Crystal  Space group  Case  Theory  Remark  net spin moment [μ_B/atom]  observed
hexagonal VS2  P63/mmc  2D slab, 4 layers  LDA  -  0.0  -
MnAlGe  -  (100)-oriented slab, about 10 Å thick, with Fe for the outermost Mn  PBE+rVV10L  -  0.7  -
Co  -  (0001)-oriented slab, about 14 Å thick, with Rh for the outermost Co  GGA-PBE  -  1.4  -
FePt  -  (110)-oriented slab, about 11 Å thick ({100} on the underlying cubic axes), with Si for the outermost Fe  GGA-PBE  -  1.1  -
FePt2Ni  Pmmm  (110) surface, 8.6 Å film  RPBE  -  1.1  -
rhombohedral CoAl  R-3m  (10-10) surface, 6.2 Å film  GGA-PBE  -  0.3  -
monoclinic HfTiVMoO8  P2  -  r²SCAN  -  0.3  -
orthorhombic FeCo3  Pmmm  -  LDA (VWN)  -  1.8  -
monoclinic Ca2Mn3O8  C2/m  -  PBE+U  not the ground state  0.7  -
Ni3Fe  -  (111)-oriented slab, about 8 Å thick  GGA-PBE  -  1.2  -
hexagonal Fe3Sn  P63/mmc  (0001) surface, 6.4 Å film  r²SCAN  -  1.9  -
α-TiBr3  -  2D slab, 1 layer  r²SCAN+rVV10  -  0.2  -
trigonal CoPdNi  P3m1  (11-20) surface, 3.9 Å film  r²SCAN  -  1.1  -
FeB  -  (001)-oriented slab, about 7 Å thick, with P for the outermost B  GGA-PBE  -  0.6  -
hexagonal close-packed Ni  -  (0001) surface, 16.3 Å film  WC  -  0.6  -
rhombohedral Ga3FeO6  R3  -  GGA-PBE  -  0.5  -
Ti2TaNbO8  C222  -  GGA-PBEsol  -  0.1  -
FeAl  -  (110)-oriented slab, about 8 Å thick, with V for the outermost Al  LDA  doubtful  0.2  -
monoclinic Co6Pd  C2/m  (100) surface, 11.8 Å film  GGA-PBEsol  -  1.5  -
Fe2CoAl  P4/mmm  -  GGA-PBE  -  1.4  -
Ca3NiTiO6  R-3c  -  GGA-PBEsol  -  0.2  -
L12 AlNi3  -  -  GGA-PBE  -  0.2  saturation moment per atom 0.0575 μB (L12)
orthorhombic MnTiS2Br2  Pmm2  2D slab, 1 layer  LDA  -  0.8  -
hexagonal HfFePb  P-62m  -  GGA-PBE  -  0.4  -